Simulation summary

Within rev-vdW-DF2, the band of the bend of CH bonded to two C (mixed with the C-C stretch of CH bonded to two C; the 3rd highest in wavenumber of 7 such; one mode per cell) at the reacting site after the step O-H* + SiPh(OMe)3 → O-SiPh(OMe)2* + MeOH on (101) surface of α-cristobalite SiO2 with 4.9 Q³ silanols/nm² (computational cell 1.6 nm² in area) (remark: such values missed their lab check in r2SCAN+rVV10; the product may have lower forms) is found to have a harmonic wavenumber of 1067 cm^-1.

The band of the rock of CH3 bonded to Si (mixed with the twist of SiH2 bonded to C and Ge; the higher in wavenumber of 2 such; one mode per cell) at the reacting site after the step SiH3CH3(g) → SiH2CH3* + H* (at neighbouring atoms of two dimers in one row (bare Si and bare Ge)) on bare Si(001)-2×1 (computational cell 2.4 nm² in area) was studied in r²SCAN+rVV10 (remark: the product may have lower forms), where its harmonic wavenumber equals 889 cm^-1 and its harmonic wavenumber with deuterium substituted for hydrogen equals 688 cm^-1.

Within HSE06 at r²SCAN's lattice, C on O's site next to interstitial H in α-Al2O3 (space group R-3c) (charge -1, C1 symmetry, local vibrational mode: the 3rd highest of 4, an asymmetric Al-C-Al stretch) (remark: its lab check passed, but had no case like this) is found to have a harmonic wavenumber of 1025 cm^-1.

A loss peak (mostly the bend of NH bonded to two Si) in the infrared difference spectrum (after less before, reacting groups only, field normal to the surface, 20 cm-1 line width) of the step N-H* + SiMe3Cl → N-SiMe2Cl* + CH4 on (0001) surface of β-Si3N4 bearing 6.0 NH2 and 6.0 NH per square nanometer (computational cell 1.5 nm² in area) was studied in r²SCAN+rVV10 (remark: such values missed their lab check in r2SCAN+rVV10; the product may have lower forms), where its harmonic wavenumber equals 1213 cm^-1.

Within PBEsol at r²SCAN's lattice, the H_i–Nb_Hf complex in monoclinic HfO2 (charge 0, C1 symmetry, local vibrational mode: the 3rd highest of 3) is found to have a harmonic wavenumber of 940 cm^-1.